Relaxed structures from a DFT study of one Cr atom on free-standing monolayer 1H-MoS2 with two S vacancies, one in each face and as close as they can be, at 4% biaxial tension

They can include metastable forms and reference structures, such as a clean host or a free molecule. Learned potentials proposed many of the starting structures, and made any amorphous part.

A slab (CrMo27S52, net moment 2 μB), relaxed in r2SCAN+rVV10:
80
Lattice="14.8468 8.5718 0 -14.8468 8.5718 0 0 0 17" pbc="T T F"
S -1.619 2.875 6.727
S 1.681 14.303 6.725
S 1.605 2.764 6.782
S 4.931 2.849 6.791
S -4.948 2.86 6.768
S -9.902 5.726 6.777
S -6.602 5.726 6.778
S -3.301 5.73 6.767
S 0.007 5.707 6.777
S 3.294 5.685 6.786
S 6.603 5.711 6.788
S 9.916 5.727 6.782
S -11.654 8.583 6.784
S -8.279 8.584 6.787
S -4.956 8.587 6.782
S -1.651 8.577 6.776
S 1.657 8.564 6.777
S 4.959 8.56 6.782
S 8.27 8.576 6.781
S 11.604 8.576 6.755
S -6.601 11.436 6.788
S -3.288 11.445 6.78
S 0.002 11.429 6.766
S 3.312 11.421 6.767
S 6.603 11.427 6.777
S -1.626 14.329 6.751
Mo -1.591 1.002 8.206
Mo 0.065 15.258 8.198
Mo 1.524 0.888 8.31
Mo -6.595 3.815 8.291
Mo -3.295 3.816 8.273
Mo -0.004 3.781 8.286
Mo 3.279 3.774 8.306
Mo 6.592 3.807 8.307
Mo -8.258 6.675 8.297
Mo -4.949 6.676 8.294
Mo -1.649 6.667 8.29
Mo 1.651 6.657 8.296
Mo 4.947 6.654 8.302
Mo 8.264 6.672 8.299
Mo 11.592 6.694 8.283
Mo -9.942 9.527 8.307
Mo -6.613 9.531 8.302
Mo -3.296 9.538 8.297
Mo 0.005 9.526 8.29
Mo 3.307 9.522 8.293
Mo 6.612 9.522 8.298
Mo 9.93 9.537 8.288
Mo -4.938 12.394 8.299
Mo -1.625 12.402 8.287
Mo 1.656 12.382 8.271
Mo 4.949 12.384 8.29
Mo 3.27 15.252 8.285
S -1.633 2.808 9.785
S 1.591 2.767 9.815
S 4.931 2.849 9.823
S -4.934 2.865 9.798
S -9.914 5.724 9.804
S -6.6 5.721 9.81
S -3.296 5.712 9.804
S -0.001 5.699 9.804
S 3.289 5.691 9.817
S 6.606 5.716 9.819
S 9.932 5.736 9.805
S -11.661 8.571 9.813
S -8.276 8.576 9.817
S -4.951 8.582 9.814
S -1.646 8.575 9.809
S 1.654 8.57 9.809
S 4.956 8.567 9.813
S 8.28 8.58 9.811
S 11.69 8.609 9.789
S -6.595 11.436 9.819
S 0.013 11.439 9.796
S 3.297 11.435 9.804
S 6.602 11.433 9.809
S -3.278 11.453 9.81
S 1.611 14.327 9.781
S -1.55 14.39 9.787
Cr -0.379 16.91 10.275

A slab (CrMo27S52, net moment 2 μB), relaxed in r2SCAN+rVV10:
80
Lattice="14.8468 8.5718 0 -14.8468 8.5718 0 0 0 17" pbc="T T F"
S -11.548 8.558 6.725
S 11.545 8.557 6.725
S -1.625 2.832 6.753
S 1.623 2.831 6.753
S -4.952 2.876 6.766
S 4.95 2.876 6.766
S -9.91 5.733 6.777
S -6.595 5.733 6.776
S -3.293 5.716 6.78
S -0.001 5.713 6.782
S 3.29 5.716 6.78
S 6.593 5.733 6.776
S 9.907 5.733 6.777
S -8.236 8.586 6.767
S -4.934 8.591 6.782
S -1.644 8.591 6.787
S 1.642 8.591 6.787
S 4.931 8.59 6.782
S 8.233 8.586 6.766
S -6.589 11.447 6.777
S 6.586 11.447 6.777
S -3.276 11.47 6.786
S -0.001 11.47 6.79
S 3.274 11.47 6.786
S -1.59 14.394 6.782
S 1.588 14.393 6.782
Mo -13.184 9.473 8.202
Mo 13.181 9.474 8.201
Mo -6.602 3.825 8.289
Mo -3.296 3.798 8.287
Mo -0.001 3.778 8.283
Mo 3.293 3.798 8.287
Mo 6.599 3.825 8.29
Mo -11.573 6.706 8.285
Mo -8.251 6.687 8.289
Mo -4.941 6.678 8.297
Mo -1.646 6.671 8.299
Mo 1.644 6.671 8.299
Mo 4.938 6.678 8.297
Mo 8.248 6.687 8.289
Mo 11.571 6.706 8.285
Mo -9.896 9.539 8.271
Mo -6.593 9.54 8.293
Mo 6.59 9.54 8.293
Mo 9.893 9.539 8.271
Mo -3.289 9.554 8.302
Mo -0.001 9.553 8.306
Mo 3.286 9.553 8.302
Mo -4.939 12.407 8.296
Mo -1.628 12.439 8.306
Mo 1.626 12.439 8.306
Mo 4.937 12.407 8.296
Mo 0 15.401 8.309
S -1.612 2.738 9.787
S 1.61 2.738 9.788
S -4.949 2.862 9.796
S 4.947 2.862 9.796
S -9.913 5.744 9.803
S -6.6 5.731 9.808
S -3.291 5.704 9.81
S -0.001 5.695 9.804
S 3.289 5.704 9.81
S 6.598 5.73 9.809
S 9.911 5.744 9.803
S -11.601 8.604 9.783
S -8.254 8.591 9.803
S -4.941 8.589 9.813
S -1.648 8.586 9.818
S 1.645 8.586 9.818
S 4.939 8.589 9.813
S 8.252 8.591 9.803
S 11.598 8.604 9.783
S -6.595 11.448 9.809
S 6.592 11.448 9.809
S -3.284 11.471 9.816
S -0.001 11.47 9.822
S 3.282 11.471 9.816
S -1.598 14.405 9.813
S 1.596 14.404 9.814
Cr -0.003 0.465 10.275

A slab (CrMo27S52), relaxed in r2SCAN+rVV10:
80
Lattice="14.8468 8.5718 0 -14.8468 8.5718 0 0 0 17" pbc="T T F"
S -1.642 2.889 6.948
S 1.639 2.889 6.948
S -11.526 8.548 6.948
S 11.523 8.548 6.948
S -1.683 14.278 6.948
S 1.681 14.278 6.947
S -4.961 2.863 6.983
S 4.958 2.863 6.983
S -9.9 5.715 6.999
S -6.601 5.718 6.992
S -3.305 5.73 6.986
S -0.001 5.713 6.999
S 3.303 5.73 6.986
S 6.599 5.718 6.992
S 9.898 5.715 6.999
S -8.233 8.568 6.986
S -4.95 8.572 6.995
S -1.653 8.568 6.992
S 1.651 8.568 6.992
S 4.948 8.572 6.995
S 8.231 8.568 6.986
S -6.596 11.429 6.992
S -3.312 11.417 6.986
S -0.001 11.416 6.983
S 3.309 11.417 6.986
S 6.594 11.429 6.992
Mo -1.745 1.007 8.417
Mo 1.742 1.007 8.418
Mo -0.001 15.13 8.418
Mo -6.605 3.813 8.506
Mo -3.302 3.822 8.488
Mo -0.001 3.79 8.505
Mo 3.299 3.822 8.488
Mo 6.603 3.812 8.506
Mo -11.565 6.676 8.505
Mo -8.247 6.67 8.511
Mo -4.951 6.667 8.513
Mo -1.655 6.667 8.511
Mo 1.652 6.667 8.511
Mo 4.948 6.668 8.513
Mo 8.245 6.67 8.511
Mo 11.563 6.676 8.505
Mo -9.888 9.519 8.488
Mo -6.599 9.524 8.513
Mo -3.301 9.523 8.513
Mo -0.001 9.518 8.506
Mo 3.298 9.523 8.512
Mo 6.597 9.524 8.512
Mo 9.886 9.519 8.488
Mo -4.948 12.378 8.511
Mo -1.661 12.374 8.488
Mo 1.659 12.374 8.488
Mo 4.946 12.378 8.51
S -1.651 2.805 10.008
S 1.649 2.805 10.009
S -4.948 2.856 10.006
S 4.946 2.856 10.006
S -9.91 5.721 10.02
S -6.602 5.714 10.03
S -3.301 5.708 10.026
S -0.001 5.702 10.02
S 3.298 5.708 10.026
S 6.599 5.714 10.03
S 9.908 5.721 10.02
S -11.594 8.598 10.009
S -8.255 8.575 10.026
S -4.95 8.572 10.031
S -1.649 8.57 10.03
S 1.647 8.571 10.03
S 4.948 8.572 10.031
S 8.252 8.575 10.026
S 11.592 8.598 10.008
S -6.599 11.431 10.03
S -3.295 11.432 10.026
S -0.001 11.432 10.006
S 3.293 11.432 10.026
S 6.597 11.431 10.029
S -1.605 14.312 10.008
S 1.603 14.312 10.009
Cr -0.002 0 10.053
